First-principles data

Formula, Space group, System, Method, r.m.s. atomic displacement √⟨u²⟩ relative to the lattice sites [angstrom], "Largest eigenvalue of the strain tensor relative to the volume-matched perfect crystal, in any cell, accurate to within 2 points [%]"
TiSi2, Fddd, "randomly placed W atoms on Ti sites, 11.9 per 100 lattice sites, or 36% of the Ti sites", GGA-PBEsol, 0.04, 1.1
Al3Sc, Pm-3m, "randomly placed Ti atoms on Sc sites, 12.0 per 100 lattice sites, or 48% of the Sc sites", GGA-PBEsol, 0.04, 0.2
ZrSi2, Cmcm, "randomly placed C atoms on Si sites, 5.9 per 100 lattice sites, or 9% of the Si sites", GGA-PBEsol, 0.18, 1.0